- β-Si3N4(0001) (NH2: 6.0 nm⁻², NH: 6.0 nm⁻²), band of the symmetric Si-H stretch of SiH2 bonded to I and N (one mode per cell) at the reacting site after the step N-H* + SiH2I2 → N-SiH2I* + HI, supercell cross-section 1.5 nm²: GGA-PBEsol (remark: not checked against measurements; the product may have lower forms; rough, from few k-points) total in-plane IR intensity per cell (both components added) 73 km/mol
- a-SiO2 terminated by OH at an areal density of 4.1 nm⁻², band of the torsion of OH bonded to Si (2 modes per cell) at the reacting site before the step O-H* + O-MoCl4* → (O)2MoCl3* + HCl (earlier: MoCl5 binds at O-H and loses Cl as HCl), supercell cross-section 1.5 nm²: rev-vdW-DF2 (remark: not checked against measurements; one small patch, and a learned potential made the glass) IR intensity per cell from the dynamic dipole normal to the surface 9.7 km/mol
- Si(110) with adsorbed H covering the rest of the surface, band of the bend of GeH bonded to Ge and two Si (2 modes per cell) at the reacting site after the step Si2H6(g) → Si2H5* + H* (at two bonded surface atoms (bare Ge and bare Ge)), supercell cross-section 1.3 nm²: GGA-PBEsol (remark: not checked against measurements; the product may have lower forms; rough, from few k-points) total in-plane IR intensity per cell (both components added) 560 km/mol
- bare monoclinic HfO2(-111), band of the rock of CH3 bonded to N (mixed with the antisymmetric N-C stretch of CH3 bonded to N; skeletal bend at Hf bonded to N and six O; the 3rd highest in wavenumber of 3 such; one mode per cell) at the reacting site after the step SiMe3(NMe2) → SiMe3* + NMe2*, 1.3 nm² cell: GGA-PBEsol (remark: not checked against measurements; the product may have lower forms; rough, from few k-points) total in-plane IR intensity per cell (both components added) 15 km/mol
- Ge(100)-(2×1)-H phase with all dimers doubly occupied as H–Ge–Ge–H, band of the bend of GeH bonded to three Ge (2 modes per cell) at the reacting site before the step Ge-H* + HfCl4 → Ge-Cl* + HfHCl3, supercell cross-section 1.3 nm²: r2SCAN+rVV10 (remark: not checked against measurements; this method's intensities are noisy on Si and Ge, and weak ones by twofold or more) IR intensity per cell from the dynamic dipole normal to the surface 0.1 km/mol
- NH2/H-terminated AlN(10-10) (one NH2 on each surface Al, one H on each surface N), band of the N-C stretch of CH3 bonded to N (the 3rd highest in wavenumber of 3 such; 2 modes per cell) at the reacting site after the step N-H* + Hf(NEtMe)4 → N-Hf(NEtMe)3* + HNEtMe, supercell cross-section 0.9 nm²: rev-vdW-DF2 (remark: not checked against measurements; the product may have lower forms) IR intensity per cell from the dynamic dipole normal to the surface 5.0 km/mol